First-principles data

Q: What does LDA on r²SCAN+rVV10 geometries give for a freestanding (001)-oriented tetragonal HfO2 (P42/nmc) thin film with a thickness of 6 cation layers (surface cell repeated 2 by 1, nothing adsorbed, indexed using cell edges of 3.6, 3.6 and 5.2 Å) (remark: not checked against measurements; it may have no barrier to the lower form; only metastable)?
A: The specific surface energy (mean of both faces) is 1.75 J m⁻², the total energy relative to the bulk m-phase (P21/c) is 577.6 meV per cation and the magnitude of the vacuum potential step across the slab is 0.00 eV.

Task: estimate the one-shot HSE06 on r²SCAN+rVV10 orbitals and geometries result for an unsupported (111) nanosheet comprising 5 cationic layers of orthorhombic Pca21-ZrO2 (polar axis [001], adsorbed species: OH⁻ (positive face) and H⁺ (negative face), 1 each per 46 Å²) (remark: not checked against measurements).
Answer: specific surface energy (mean of both faces, relative to the crystal and free H2O at 0 K) 0.92 J m⁻², E_form from bulk monoclinic P21/c and free molecular H2O at 0 K 323.9 meV per cation, parent bulk phase energy with the monoclinic (P21/c) bulk set to zero 62.4 meV per cation and reaction energy ΔE per +/− charge pair deposited on the surfaces of the adsorbate-free slab, with H2O as reactant (negative if downhill) -1.882 eV

Task: estimate the r²SCAN+rVV10 result for a freestanding (100)-oriented tetragonal Hf0.5Zr0.5O2 (P42/nmc) thin film with a thickness of 10 cation layers (indices in the a, b, c = 3.6, 3.6, 5.2 Å setting, Hf/Zr alternating plane by plane, adsorbate-free) (remark: not checked against measurements; it may have no barrier to the lower form; only metastable).
Answer: specific surface energy (mean of both faces) 1.90 J m⁻², total energy relative to the bulk m-phase (P21/c) 535.1 meV per cation, E − E_min (E_min: lowest energy found for this film) 61 meV per cation and magnitude of the vacuum potential step across the slab 0.00 eV